DFT results

HSE06+D3 predicts that C5N4 (space group R3c) (at p = 1 GPa) has a volume per atom of 13.7 Å3/atom.
hybrid DFT (HSE06) gives Ti2VAu (space group P4/mmm) a density of electronic states g(E) within roughly 0.2 eV on either side of the Fermi level of 0.741 states/eV per atom, a mean magnitude of the group velocity on the Fermi surface of 4.346 10⁵ m/s and a total energy with respect to the P42/mmc structure of -7.75 meV/atom.
optB88-vdW predicts that NbZrSe2Te2 (space group C2/m) has a density of electronic states g(E) within roughly 0.2 eV on either side of the Fermi level of 0.523 states/eV per atom.
DFT (r2SCAN) predicts that Sc5Rh4Pd (space group P4/mmm) (same cell size and shape as Sc5Co4Pd) has an average nearest-neighbour interatomic distance of 2.714 Å and an average of the 8 shortest interatomic distances from the Rh site of 2.714 Å.
DFT (PBEsol) gives CeGa (space group Cmcm) (ε_biax = +2% in the (001) plane) a mean magnitude of the group velocity on the Fermi surface of 0.650 10⁵ m/s, a near-EF spin polarization of 73.94 %, a largest atomic spin magnetic moment of 0.603 μB, a strain energy of 6.900 meV/atom and a mean biaxial stress (tension positive) of 2.137 GPa.
DFT (r2SCAN) gives TiTe3Se (space group Ama2) a θD from the mean sound velocity of 214.5 K.
DFT (PBEsol) predicts that CrCuPd6 (space group P4/mmm) (remark: not the ground state) has a volume per atom of 14.0 Å3/atom.
hybrid DFT (HSE06) gives FrCsAu6Se4 (space group C2/m) a calculated E_gap of 3.02 eV.
LDA (VWN) predicts that MgScAu (space group P-62m) has a density of electronic states g(E) within roughly 0.2 eV on either side of the Fermi level of 0.929 states/eV per atom.
DFT (r2SCAN) predicts that V2CrC2 (space group Cmc21) has a refractive index at 589 nm of 3.408, a refractive index at 193 nm of 2.219 and an optical extinction coefficient at a wavelength of 193 nm of 2.912.
DFT (r2SCAN) gives Sr2Al2Te5 (space group P-3m1) (same cell size and shape as Ca2Al2Te5) a calculated E_gap of 0.83 eV.
DFT (PBEsol) gives Co3Ru2 (space group P4/mmm) (remark: without LO-TO splitting) a top zone-centre optical mode of 265 1/cm.
DFT (r2SCAN) gives Mg4LaAl3 (space group P4/mmm) (ε_biax = -3% in the (100) plane) a density of electronic states g(E) within roughly 0.2 eV on either side of the Fermi level of 0.322 states/eV per atom, a strain energy of 14.31 meV/atom and a mean biaxial stress (tension positive) of -3.318 GPa.
GLLB-SC predicts that Li2MgSiS4 (space group I-4) (ε_biax = -1% in the (001) plane) has a calculated direct gap Eg,dir of 6.282 eV.
DFT (r2SCAN) predicts that ScB3N4 (space group P-43m) has a volume per atom of 7.8 Å3/atom.
DFT (r2SCAN) predicts that MnPd2Ga (space group Fm-3m) has a density of electronic states g(E) within roughly 0.2 eV on either side of the Fermi level of 0.426 states/eV per atom, a mean magnitude of the group velocity on the Fermi surface of 7.739 10⁵ m/s, a near-EF spin polarization of -17.51 % and a largest atomic spin magnetic moment of 4.004 μB.